BePdF6 (R-3), under biaxial strain of -3.6% in the (0001) plane, other dimensions fixed / DFT-PBE (remark: doubtful) / strain energy Es 13.31 meV/atom
FeZn3C4 (Immm), P = 12 GPa / DFT-PBEsol / atomic volume 9 Å³/atom
NbOs2Al (Fm-3m) / DFT-PBEsol / calculated E_gap 0.0 eV
InAlN2 (P3m1), at 15 GPa / PBE+D3(BJ) / calculated direct band gap 1.144 eV; vs measured: Al0.5In0.5N (alloy, wurtzite, P63mc): optical gap = 2.56 eV (film, sputtered on sapphire, degenerate n-type 10^20-10^21 cm-3, Burstein-Moss shifted)